DFT results

Formula; Space group; Functional; CBM effective mass [m_0]
B3PAsSb; No. 8; SCAN; 0.29